Calculated properties

We ran r2SCAN on a Zn atom (bonded to 3 O; to 4 O without the defect; 3.23 Å from the defect) at an O vacancy holding one H (charge -1; as H on metal; the missing O was bonded to 2 In and 1 Ga; nearest metals In at 1.4 Å, In at 2.1 Å, Ga at 2.7 Å, Ga at 3.2 Å and Zn at 3.2 Å) in reduced-density amorphous InGaZnO4 (ρ = 5.53 g cm⁻³) (remark: not checked against measurements; a learned potential made the glass; it may ionize in a larger cell; metals trap two of the electrons, and in HSE06 such forms are almost never as stable as charge +1; without the cell's charged background, about 0.2 eV higher per unit of positive charge; with the core hole its sign may differ) and found that its initial-state ΔBE(Zn 1s) vs. the Zn mean in the defect-free film is 0.55 eV and its Zn 1s binding energy shift in the initial-state approximation, relative to the same atom without the defect is 0.00 eV.